Calculated properties

HSE06+D3(BJ)//r2SCAN+rVV10 run on Pt6 adsorbed on single-layer 1T-PtSe2, unreacted adsorbed state (remark: the same calculation in r2SCAN+rVV10 missed its lab check; rests on an intact structure that is metastable against reacting with the surface) finished: energy change on going from the flat-lying to the heaped or upright form = -0.59 eV